Calculated properties

DFT-r2SCAN run on tetragonal Ti2V2Ru (space group #139) finished: intraband plasma frequency = 3.56 eV, v_F,rms = 3.33 ×10⁵ m/s, ρ_0 × λ = 14.3 ×10⁻¹⁶ Ω m², smallest principal plasma frequency = 2.30 eV, largest principal plasma frequency = 4.05 eV, electrical resistivity times electron mean free path (ρ·λ) for transport along the best axis = 11.3 ×10⁻¹⁶ Ω m²
DFT-r2SCAN run on tetragonal Hf3NbFe2 (space group #123) finished: intraband plasma frequency = 3.72 eV, v_F,rms = 4.04 ×10⁵ m/s, ρ_0 × λ = 15.3 ×10⁻¹⁶ Ω m², smallest principal plasma frequency = 1.71 eV, largest principal plasma frequency = 4.40 eV, electrical resistivity times electron mean free path (ρ·λ) for transport along the best axis = 11.2 ×10⁻¹⁶ Ω m²
DFT-r2SCAN run on rhombohedral Mo3S3I (space group #148) finished: intraband plasma frequency = 1.22 eV, v_F,rms = 1.45 ×10⁵ m/s, ρ_0 × λ = 51.6 ×10⁻¹⁶ Ω m², smallest principal plasma frequency = 1.01 eV, largest principal plasma frequency = 1.31 eV, electrical resistivity times electron mean free path (ρ·λ) for transport along the best axis = 46.1 ×10⁻¹⁶ Ω m²
DFT-r2SCAN run on tetragonal Ca2Cu3GaGe4 (space group #115) finished: intraband plasma frequency = 4.74 eV, v_F,rms = 8.19 ×10⁵ m/s, ρ_0 × λ = 18.7 ×10⁻¹⁶ Ω m², smallest principal plasma frequency = 2.00 eV, largest principal plasma frequency = 5.63 eV, electrical resistivity times electron mean free path (ρ·λ) for transport along the best axis = 13.5 ×10⁻¹⁶ Ω m²
r²SCAN+rVV10 run on monoclinic SrBiSb (space group #11) finished: intraband plasma frequency = 1.65 eV, v_F,rms = 4.39 ×10⁵ m/s, ρ_0 × λ = 86.9 ×10⁻¹⁶ Ω m², smallest principal plasma frequency = 0.82 eV, largest principal plasma frequency = 1.99 eV, electrical resistivity times electron mean free path (ρ·λ) for transport along the best axis = 62.4 ×10⁻¹⁶ Ω m²
r²SCAN+rVV10 run on orthorhombic Ba4AgBi8 (space group #25) finished: intraband plasma frequency = 4.05 eV, v_F,rms = 9.21 ×10⁵ m/s, ρ_0 × λ = 29.6 ×10⁻¹⁶ Ω m², smallest principal plasma frequency = 0.70 eV, largest principal plasma frequency = 5.24 eV, electrical resistivity times electron mean free path (ρ·λ) for transport along the best axis = 18.5 ×10⁻¹⁶ Ω m²
DFT-r2SCAN run on orthorhombic NaPd3Ge2 (space group #74) finished: intraband plasma frequency = 2.84 eV, v_F,rms = 5.32 ×10⁵ m/s, ρ_0 × λ = 34.8 ×10⁻¹⁶ Ω m², smallest principal plasma frequency = 2.72 eV, largest principal plasma frequency = 3.04 eV, electrical resistivity times electron mean free path (ρ·λ) for transport along the best axis = 33.8 ×10⁻¹⁶ Ω m²
DFT-r2SCAN run on trigonal MgAg7Al4 (space group #164) finished: intraband plasma frequency = 7.30 eV, v_F,rms = 13.1 ×10⁵ m/s, ρ_0 × λ = 12.3 ×10⁻¹⁶ Ω m², smallest principal plasma frequency = 6.88 eV, largest principal plasma frequency = 7.50 eV, electrical resistivity times electron mean free path (ρ·λ) for transport along the best axis = 11.6 ×10⁻¹⁶ Ω m²